Computed values

bare amorphous InGaZnO4 substrate, C atom (bonded to 3 H and N; C-N 1.48 Å) of intact adsorbed (3-dimethylaminopropyl)dimethylindium, surface coverage 0.86 nm⁻² by r2SCAN ΔSCF on r2SCAN+rVV10 geometries (remark: its lab check passed, but had no case like this; one small patch, and a learned potential made the glass; partly dissociated, with a bond stretched by over 18%; at best metastable, as a reacted form is lower) -> E_B(C 1s) (adsorbate-free surface E_vac = 0, calibrated to one experimental line) 292.43 eV
O_i point defect near the interface of a-HfO2 on a-In3GaZn2O8, 0.9 Å into the amorphous HfO2 from interface 1, bonded to 2 Hf + 1 O at charge +1, bonded to 1 Hf + 1 In + 1 Zn at charge -2 by TASK (remark: one site in one model; the same calculation in HSE06 missed its lab check) -> (+1/0) charge transition level above the VBM of amorphous In3GaZn2O8 0.22 eV, (0/-2) charge transition level above the VBM of amorphous In3GaZn2O8 0.49 eV
Si (Fd-3m), Ni on Si's site at the 90° Shockley partial, Burgers vector 1/6⟨112⟩, line along ⟨110⟩, glide plane (111), core structure: glide set, with the double-period reconstruction, one defect per 15.4 Å of line by DFT (r2SCAN) (remark: this method missed its lab check) -> binding energy to the dislocation (positive = attractive) for a mid-gap Fermi level, charge state 0 at the core and -1 in the bulk 1.14 eV, binding energy to the dislocation in charge state 0 (positive = attractive) 1.11 eV, binding energy to the dislocation in charge state -1 (positive = attractive) 1.07 eV
reaction OH* → H* + O* on Sc/Si-terminated ScSi(010) (axes c < a < b) by rev-vdW-DF2 (remark: not checked against measurements; the program warned about an electronic state) -> reaction energy for separately adsorbed reactants and products -0.14 eV
clean (100) facet of the cubic polymorph of TaN (distorted structure), N atom (in N2; bonded to N) of reacted N2O (split into N2 (on Ta) and O (on Ta)), surface coverage 0.65 nm⁻² by r2SCAN on r2SCAN+rVV10 geometries (remark: the thin slab distorts; the surface is metastable, as it has a lower form; other products may be lower) -> Bader atomic charge q(N) in the electronic ground state 0.28 e, atoms-in-molecules (AIM) charge on N with the core vacancy present and its charge counted -0.68 e, Bader electron gain ΔN of the adsorbate in response to core ionization (overestimates the transferred charge) 1.14
zincblende silicon carbide, argon in an interstitial position by DD-RSH-CAM (remark: the carriers may be the host's own; a lower state may be missing; this method missed its lab check on levels) -> free-to-bound emission linewidth at room temperature (hole capture in charge state +1) 0.39 eV
the reaction SiH3F* → SiH3* + F* on Mo(111) by RPBE//rev-vdW-DF2 (remark: it probably has a faster way to split; DFT didn't follow the whole path) -> E_a from the adsorbed reactant 0.16 eV, apparent activation barrier, referenced to the gas-phase reactant -0.75 eV
aqueous cleavage of the Hf-O bond of Hf(OH)3-OZr(OH)3 (a cluster model of doped or mixed HfO2) by F⁻, pathway with the entering group first bound to the metal, at 1 M etchant with 3 more explicit waters by ωB97M-V/SMD//B3LYP-D4 (remark: this method missed its lab check; includes the metal's uptake of water; the metal may hold too few waters; forms with a further bridge, which can be much lower, were left out) -> ΔG of the reactant complex vs. separated reactants (25 °C) -28.1 kJ/mol, Gibbs free energy change at 25 °C from the separated reactants to transition state 1 (Hf-F bond-forming step) -15.2 kJ/mol, ΔG(INT1) at 25 °C relative to separated reactants (scissile bond intact, incoming non-water ligand coordinated to the metal) -96.2 kJ/mol, Gibbs energy ΔG at 25 °C of transition state 2 (2 hydrogen transfers) referenced to infinitely separated reactants -54.4 kJ/mol, G(INT2) − G(separated reactants) at 25 °C (bond intact, new non-aqua ligand on the metal) -97.5 kJ/mol, ΔG(TS3, Hf–O cleavage) vs. separated reactants at 25 °C -36.7 kJ/mol
aluminum-doped ZrO2 in the polar Pca2_1 phase, Al on 6.25% of cation sites with compensating V_O on 1.56% of O sites, relaxed lattice parameters and positions (zero stress), one Zr30Al2O63 SQS, no configurational averaging by DFT (PBEsol) -> ⟨ε^S⟩, static relative permittivity 31.2, ε_aa(0) at fixed strain, a being the long axis 22.3, ε_b at fixed strain (static) 29.8, ε_33^S (static, polar axis c) 41.4
clean Si0.5Ge0.5(100)-p(2×2) with buckled dimers, SiCl4 adsorbed, A = 1.22 nm² per cell by rev-vdW-DF2//r2SCAN+rVV10 (remark: not checked against measurements; one random arrangement of the alloy) -> ΔE_ads for the molecularly adsorbed state (negative = stable) -0.42 eV
alpha-aluminum oxide (R-3c), complex of carbon on the aluminum site and hydrogen in an interstitial position, charge +1, spin 1/2, about C1 symmetry, nucleus: Al with 6 O at 1.76 to 2.17 Å, 3.14 Å from the atom with the most spin by DD-PBE0 on HSE06 geometries (remark: this charge is never the stable one) -> ²⁷Al quadrupolar coupling constant 8.08 MHz, spin density integrated over the atom's Voronoi cell 0.007 electrons
WSi2 (tungsten disilicide) (I4/mmm), substrate-free layer, 0.59 nm thick, parallel to the (101) plane, 6-atomic-layer slab, both surfaces Si-terminated, unrelaxed spacing of 0.99 Å to the subsurface W layer, T = 300 K, transport along [010] by PBEsol + non-self-consistent spin-orbit coupling on rescaled r2SCAN geometries (remark: not checked against measurements) -> Sharvin conductance per width G_Sh/W at a Fermi-level offset of -0.2 eV 5.91 G₀/nm, Sharvin conductance per width G_Sh/W at a Fermi-level offset of -0.1 eV 6.59 G₀/nm, Sharvin conductance per width G_Sh/W at a Fermi-level offset of +0.1 eV 4.79 G₀/nm, Sharvin conductance per width G_Sh/W at a Fermi-level offset of +0.2 eV 3.31 G₀/nm
gaseous diisopropylzinc (Zn(iPr)2), C atom (bonded to H, 2 C and Zn; one of 2 alike), in the isolated-molecule limit by RPBE ΔSCF on r2SCAN+rVV10 geometries (remark: its lab check passed, but lacked some of these elements) -> C 1s CEBE (vs. vacuum, calibrated to one measured line) 289.41 eV, ΔE_B(C 1s) relative to C bound to 4 H in CH4(g) -1.43 eV
(2,4-dimethylpentadienyl)(ethylcyclopentadienyl)ruthenium adsorbed on bare Ru(0001), molecular adsorption, coverage 0.99 nm⁻² by r2SCAN+rVV10 (remark: partly dissociated, with a bond stretched by over 18%) -> d(Ru_ads–Ru_surf), shortest 2.58 angstrom, minimum C-Ru distance between adsorbate C and surface Ru 2.14 angstrom, minimum H-Ru distance between adsorbate H and surface Ru 1.82 angstrom, maximum change in Ru–C bond length upon adsorption 0.802 angstrom, maximum change in C–H bond length upon adsorption 0.105 angstrom, largest change in C-C bond length on adsorption 0.075 angstrom
OH-terminated amorphous SiO2 (4.1 OH nm⁻²), HfCl4 adsorbed on a full inhibitor layer of butyl(dimethylamino)dimethylsilane (bound by SiMe2(nBu)(NMe2) + H* → SiC6H15* + C2H7N; 2.1 per nm²), less one molecule per cell,, A = 1.45 nm² per cell by rev-vdW-DF2//r2SCAN+rVV10 (remark: not checked against measurements; one patch of a glass that a learned potential made; the slab has a lower form) -> ΔE_ads for the molecularly adsorbed state (negative = stable) -0.76 eV
rhombohedral YOF (R-3m), Si on O's site by DD-RSH-CAM (remark: this charge state isn't settled) -> Si–Y nearest-neighbour bond length for charge -1 2.57 angstrom, silicon displacement from the lattice site in the -1 charge state 0.52 angstrom, Si–Y nearest-neighbour bond length for charge -2 2.56 angstrom, silicon displacement from the lattice site in the -2 charge state 0.65 angstrom, Si–Y nearest-neighbour bond length for charge -3 2.56 angstrom, silicon displacement from the lattice site in the -3 charge state 0.66 angstrom
a-SiBCN containing 8 at.% H (Si28B24N54C8H10 cell), reaction B-C + H2 → B-H + H-C of one molecule with one B-C bond, scissile bond 1.72 Å, one site picked for a low-lying TS, B reaction center bound to 1 N and 2 C, departing C bound to 4 B at 87°, 109° and 119° from the scissile bond by rev-vdW-DF2 on r2SCAN+rVV10 geometries (remark: barely checked against measurements; the glass is a bond-switching model; other bonds change too; this glass's gap and easiest reactions may be those of defects; probably about 0.2 eV too low, to judge by coupled cluster on molecules) -> transition-state energy relative to the gas-phase molecule and pristine glass 0.54 eV, reaction barrier measured from the molecule's most stable state beside the bond 0.73 eV
TaSi2 (tantalum disilicide) (P6_222), migration of a lattice Si atom into a neighboring V_Si site, hop length 2.55 Å, hop vector (0.32, 0.16, 0.33) in units of the lattice vectors a, b, c by PBEsol + a wind-force scattering model (remark: the same calculation in r2SCAN missed its lab check; its sign is often wrong in transition metals) -> wind effective charge–resistivity product K for current along the hop direction (negative if the atom is pushed with the electrons) -79 μΩ·cm
Be (beryllium) (P6_3/mmc), (0001) I2 intrinsic stacking fault by PBEsol on r2SCAN geometries (remark: not checked against measurements) -> planar fault energy 501 mJ/m²
gaseous nPrSH, name: 1-propanethiol by PBE0-D3(BJ)//ωB97X-D3(BJ) (remark: not checked against measurements; the ion is at best metastable) -> electron affinity (adiabatic, anion in loosely held pieces) -0.64 eV, vertical electron detachment energy of the weakly bound anionic fragment complex 2.33 eV
a-GaZnO (Ga:Zn = 1:2), O atom (bonded to 4 Zn; 2.86 Å from the defect) at an O vacancy holding two H (charge 0; as two H on metals; the missing O was bonded to 1 Ga and 3 Zn; nearest metals Zn at 1.6 Å, Ga at 1.9 Å, Zn at 1.9 Å, Zn at 3.0 Å and Zn at 3.2 Å) by LAK on r2SCAN geometries (remark: such values missed their lab check; a learned potential made the glass) -> C_Q (e²qQ/h) of ¹⁷O 1.58 MHz
gas-phase ion-pair formation e⁻ + W(CO)4(SMe2) → W(CO)4⁻ + Me2S⁺ + e⁻ by r2SCAN-D4//ωB97X-D3(BJ) (remark: not checked against measurements) -> reaction threshold energy from thermochemistry at 0 K 7.99 eV
B–B pair (neutral atoms, isolated), lowest-energy state found, with respect to the isolated atoms by scalar-relativistic MP2 (remark: not checked against measurements) -> pair interaction energy at an interatomic distance of 1.2 Å -0.372 eV, pair interaction energy at an interatomic distance of 1.3 Å -2.066 eV
(-212) twin grain boundary in monoclinic HfO2 by DFT (PBEsol) (remark: not checked against measurements; may depend on the cell's size) -> grain boundary energy per unit area 1.333 J/m2
amorphous oxide with a metal composition of In:Ga:Zn = 3:1:1, O atom (bonded to 2 In and 2 Zn; 2.82 Å from the defect) at an O vacancy (charge +2; the missing O was bonded to 1 In and 2 Ga; nearest metals Ga at 2.0 Å, In at 2.1 Å, Ga at 2.3 Å, Zn at 2.7 Å and In at 3.4 Å) by DFT (r2SCAN) (remark: not checked against measurements; a learned potential made the glass; without the cell's charged background, about 0.2 eV higher per unit of positive charge; with the core hole its sign may differ) -> initial-state O 1s core-level binding energy shift relative to the O average in the defect-free film 0.65 eV, O 1s binding energy shift in the initial-state approximation, relative to the same atom without the defect 0.11 eV
the reaction SiCl2N(C(CH3)(NCH(CH3)2))(CH(CH3)2)* → iPr-amd* + SiCl2* on Co/Si-terminated CoSi(100), iPr-amd: N,N'-diisopropylacetamidinate by harmonic transition-state theory on rev-vdW-DF2 (remark: this method missed its lab check on barriers) -> lg(k_fwd/s⁻¹) at 200 °C 11.1, lg(k_fwd/s⁻¹) at 300 °C 11.5, lg(k_fwd/s⁻¹) at 400 °C 11.8, log10 of the backward rate constant in site⁻¹ s⁻¹ at 300 °C and unit coverages 8.9
amorphous oxide with a metal composition of In:Ga:Zn = 5:1:6, O atom (bonded to 4 Zn; 2.77 Å from the defect) at interstitial H (charge -1; as H on metal; nearest metals Zn at 1.7 Å, In at 2.0 Å, In at 2.8 Å, In at 3.0 Å and Zn at 3.1 Å) by LAK on r2SCAN geometries (remark: such values missed their lab check; a learned potential made the glass; usually not the lowest form at this charge; the sign means little, as η is near 1) -> C_Q (e²qQ/h) of ¹⁷O 1.64 MHz
wurtzite-structure AlN containing 25 at.% magnesium and 25 at.% zirconium relative to total cations, zero stress, single Al24Mg12Zr12N48 SQS, monodomain state by hybrid DFT (HSE06) (remark: not checked against measurements) -> elastic constant C11 270 GPa, elastic constant C12 137 GPa, elastic constant C13 126 GPa, elastic constant C33 159 GPa, elastic constant C44 98 GPa
the gas-phase dissociative electron attachment e⁻ + BCl(NH3) → B(NH3) + Cl⁻ by B2GP-PLYP-D3(BJ)//ωB97X-D3(BJ) (remark: not checked against measurements) -> reaction threshold energy from thermochemistry at 0 K 1.33 eV
substrate-free ZrO2 film with a thickness of 6 cation layers, cut parallel to the (001) plane of the polar Pca21 crystal, c is the polar axis, NH on O sites at 2 per 27 Å² on each surface, faces assigned from the as-cleaved polarization by LDA on r2SCAN+rVV10 geometries (remark: not checked against measurements; the film left that phase as it relaxed, and what it became depends on the search; rough, as the bare film leaves this phase) -> surface functionalization energy per O replaced by NH (from the bare film, reactant NH3, byproduct H2O, negative if downhill) 0.926 eV
additional copper atom in the amorphous In2O3 matrix, Fermi level at the middle of the band gap by DFT (r2SCAN) (remark: not checked against measurements; a learned potential made the glass) -> most stable charge state 2 e
clean (100) surface of TiN, Co atom (bonded to 4 C, and to N and Ti of the surface) of intact adsorbed CoCp(CO)2, surface coverage 0.86 nm⁻² by PBEsol ΔSCF on r2SCAN+rVV10 geometries (remark: its lab check passed, but had no case like this; partly dissociated, with a bond stretched by over 18%; its calibration, in a metal, may not carry over; less sure for a transition metal in a compound) -> Co 2p3/2 binding energy (referenced to the Fermi level, calibrated to one measured line) 779.36 eV